DFT results

bare monoclinic ZrO2(-111), C atom (bonded to 3 H and N; one of 4 alike) of intact adsorbed Zr(NEtMe)4, coverage 0.75 per nm² | r²SCAN ΔSCF on r²SCAN+rVV10 geometries (remark: not checked against measurements) | C 1s BE shift relative to the average over 4 C atoms with 3 H and one N neighbor in free Zr(NEtMe)4 molecules: -0.67 eV | initial-state part of the C 1s shift (relative to C bonded to 3 H and N in gaseous Zr(NEtMe)4, a mean over 4 such atoms): 0.42 eV | final-state (screening) part of the C 1s shift (relative to C bonded to 3 H and N in gaseous Zr(NEtMe)4, a mean over 4 such atoms): -1.09 eV
4H-SiC (P63mc), B on Si's site next to Ge on Si's site, 4H polytype, charge -1, on the Si site with 4 C at 1.89 to 1.90 Å, atom: C with 1 B at 1.74 Å, 2 Si at 1.88 Å and 1 Ge at 1.96 Å, 1.7 Å from the defect | r²SCAN ΔSCF (remark: such values missed their lab check) | ΔEB(C 1s) relative to the same site in the perfect lattice: -0.54 eV | C 1s XPS chemical shift vs. the mean of all carbon sites in the defect-free crystal: -0.51 eV | C 1s BE shift due to initial-state effects, relative to the same lattice site in the pristine bulk: -0.40 eV | ΔEB(C 1s) due to final-state effects (vs. the same site in the pristine host): -0.14 eV
β-Si₃N₄ (0001) facet functionalized with NH₂ at 6.0/nm² and NH at 6.0/nm², C atom (in C4H14N3Ti; bonded to 3 H and N; one of 4 alike) of the adsorbed product of the step N-Ti(NMe2)3* + NH3 → N-Ti(NH2)(NMe2)2* + HNMe2 (earlier: Ti(NMe2)4 binds at N-H and loses NMe2 as HNMe2), coverage = 0.67/nm2 | PBEsol ΔSCF on r²SCAN+rVV10 geometries (remark: not checked against measurements; the product may have lower forms) | carbon 1s core-level binding-energy shift relative to C bonded to 3 H and N in gaseous Ti[N(CH3)2]4, mean of 8 atoms of this kind: -1.03 eV
amorphous HfO₂ bearing 6.7 OH groups per square nanometer, C atom (bonded to 2 F, and to O and Hf of the surface) of intact adsorbed CF2, coverage = 0.84/nm2 | HSE06 ΔSCF on r²SCAN+rVV10 geometries (remark: not checked against measurements; one small patch, and a learned potential made the glass; partly dissociated, with a bond stretched by over 18%; at best metastable, as a reacted form is lower; a bond of the surface opens) | C 1s core-level shift with respect to C bound to 2 F atoms in gaseous CF₂: -5.28 eV
adsorbate-free Cu(111), C atom (bonded to 2 H, N and C; one of 2 alike) of intact adsorbed SiH3(NEt2), coverage = 1.14/nm2 | RPBE ΔSCF on r²SCAN+rVV10 geometries (remark: not checked against measurements) | core-level C 1s binding-energy shift (relative to C bonded to 2 H, N and C in gaseous SiH3(NEt2), after adding the adsorbate-free surface's work function): -1.03 eV
dried non-crystalline SiO₂ with strained, surface-exposed Si and free OH at an areal density of 1.4 nm⁻², C atom (bonded to H and 2 C; one of 4 alike) of intact adsorbed benzotriazole, coverage = 0.69/nm2 | PBEsol ΔSCF on r²SCAN+rVV10 geometries (remark: not checked against measurements; one small patch, and a learned potential made the glass; the surface is metastable, as it has a lower form) | core-level C 1s binding-energy shift (relative to C bonded to H and 2 C in gaseous benzotriazole, a mean over 4 such atoms): 0.71 eV
adsorbate-free Ir(111), C atom (in C2H5; bonded to 3 H and C; one of 2 alike) of reacted GaEt3 (split into C2H5Ga (on Ir) and 2 × C2H5 (on Ir)), coverage = 0.98/nm2 | PBEsol ΔSCF on r²SCAN+rVV10 geometries (remark: not checked against measurements; other products may be lower) | C 1s core-level shift vs. C bonded to 3 H and C in gaseous TEGa (adsorbate-free surface work function added): -1.03 eV
fluorine-passivated Si(100)-2×1 surface with a single F on every dimer atom, C atom (in C2H5O; bonded to 3 H and C) of reacted Si(OEt)4 (split into C6H15FO3Si (with F from the slab, with no bond to the surface) and C2H5O (on Si)), coverage = 0.85/nm2 | HSE06 ΔSCF on r²SCAN+rVV10 geometries (remark: not checked against measurements; other products may be lower) | ΔBE(C 1s) relative to the C bonded to 3 H and C in gaseous tetraethyl orthosilicate: -0.35 eV
adsorbate-free Ru(0001), C atom (in C2H6N; bonded to 3 H and N; one of 2 alike) of the adsorbed product of the step Ti(NMe2)4 → Ti(NMe2)3* + NMe2*, coverage = 0.99/nm2 | RPBE ΔSCF on r²SCAN+rVV10 geometries (remark: not checked against measurements; the product may have lower forms) | core-level C 1s binding-energy shift (relative to C bonded to 3 H and N in gaseous Ti(NMe2)4, a mean over 8 such atoms, after adding the adsorbate-free surface's work function): -0.67 eV
hydroxylated hexagonal La₂O₃(0001) (10.0 OH/nm²), C atom (in C3H7AlO; bonded to 3 H and C; one of 2 alike) of the adsorbed product of the step O-H* + O-AlMe(OiPr)* → (O)2Al(OiPr)* + CH4 (earlier: AlMe2(OiPr) monomer binds at O-H and loses Me as CH4), coverage = 0.83/nm2 | r²SCAN ΔSCF on r²SCAN+rVV10 geometries (remark: not checked against measurements; one of several forms of this termination; the surface is metastable, as it has a lower form; the product may have lower forms; a little less sure, as it converged slowly) | C 1s binding energy shift relative to C bonded to 3 H and C in gas-phase AlMe2(OiPr): -1.13 eV | final-state part of the C 1s core-level shift relative to C bonded to 3 H and C in gas-phase AlMe2(OiPr): -0.87 eV
half-monolayer (2×1) phase of O in triply coordinated sites on W(110), C atom (in C2H6N; bonded to 3 H and N; one of 2 alike) of the adsorbed product of the step Hf(NMe2)4 → Hf(NMe2)3* + NMe2*, coverage = 0.88/nm2 | r²SCAN ΔSCF on r²SCAN+rVV10 geometries (remark: not checked against measurements; the product may have lower forms) | core-level C 1s binding-energy shift (relative to C bonded to 3 H and N in gaseous Hf(NMe2)4, a mean over 8 such atoms, after adding the adsorbate-free surface's work function): -0.59 eV | initial-state part of the C 1s shift (relative to C bonded to 3 H and N in gaseous Hf(NMe2)4, a mean over 8 such atoms, after adding the adsorbate-free surface's work function): 1.61 eV | final-state (screening) part of the C 1s shift (relative to C bonded to 3 H and N in gaseous Hf(NMe2)4, a mean over 8 such atoms, after adding the adsorbate-free surface's work function): -2.20 eV
pristine TiN (100) facet, C atom (in C2H5; bonded to 3 H and C) of the adsorbed product of the step GaEt3 → GaEt2* + Et*, coverage = 0.86/nm2 | RPBE ΔSCF on r²SCAN+rVV10 geometries (remark: not checked against measurements; the product may have lower forms) | C 1s core-level shift vs. C bonded to 3 H and C in gaseous TEGa (adsorbate-free surface work function added): -2.56 eV
hydroxyl-terminated wurtzite ZnO(0001) with bridging OH at a surface density of 5.6 nm⁻², C atom (in C2H5O; bonded to 3 H and C) of the adsorbed product of the step OH* + EtOH → OEt* + H2O, coverage = 0.92/nm2 | PBEsol ΔSCF on r²SCAN+rVV10 geometries (remark: not checked against measurements; the slab has an unscreened polarization field; the product may have lower forms) | C 1s XPS binding-energy shift relative to C bonded to 3 H and C in ethanol vapor: -2.00 eV
half-monolayer (2×1) phase of O in triply coordinated sites on Mo(110), C atom (bonded to 3 H and C; one of 4 alike) of intact adsorbed Si(OEt)4, coverage = 0.89/nm2 | RPBE ΔSCF on r²SCAN+rVV10 geometries (remark: not checked against measurements; at best metastable, as a reacted form is lower; the hole is probably overscreened in this small cell) | core-level C 1s binding-energy shift (relative to C bonded to 3 H and C in gaseous Si(OEt)4, after adding the adsorbate-free surface's work function): -0.15 eV
Al₂O₃(11̄02) (α phase, hydroxylated, terminal OH: 4.1 nm⁻², bridging OH: 4.1 nm⁻²), C atom (bonded to 2 C and N) of intact adsorbed aniline, coverage = 0.82/nm2 | r²SCAN ΔSCF on r²SCAN+rVV10 geometries (remark: not checked against measurements) | binding-energy shift ΔEb of the C 1s photoemission peak from that of C bound to N and 2 C in gaseous benzenamine: -0.46 eV | initial-state part of the C 1s shift (relative to C bonded to N and 2 C in gaseous aniline): 0.57 eV | final-state (screening) part of the C 1s shift (relative to C bonded to N and 2 C in gaseous aniline): -1.03 eV
pristine RuAl (110) facet, C atom (bonded to H and 2 C, and to Ru of the surface; one of 3 alike) of intact adsorbed pyridine, coverage = 1.00/nm2 | PBEsol ΔSCF on r²SCAN+rVV10 geometries (remark: not checked against measurements) | core-level C 1s binding-energy shift (relative to C bonded to H and 2 C in gaseous pyridine, a mean over 3 such atoms, after adding the adsorbate-free surface's work function): -1.81 eV
pristine AlN (101̄0) facet, C atom (in C2H5Zn; bonded to 3 H and C) of the adsorbed product of the step ZnEt2 → ZnEt* + Et*, coverage = 1.08/nm2 | HSE06 ΔSCF on r²SCAN+rVV10 geometries (remark: not checked against measurements; the product may have lower forms) | C 1s core-level shift (CLS) relative to C bonded to 3 H and C in gas-phase ZnEt2: -0.27 eV
adsorbate-free Rh(111), C atom (bonded to H and 2 C, and to Rh of the surface; one of 4 alike) of intact adsorbed HfCp(NMe2)3, coverage = 1.01/nm2 | RPBE ΔSCF on r²SCAN+rVV10 geometries (remark: not checked against measurements; partly dissociated, with a bond stretched by over 18%) | core-level C 1s binding-energy shift (relative to C bonded to H, 2 C and Hf in gaseous HfCp(NMe2)3, after adding the adsorbate-free surface's work function): -0.78 eV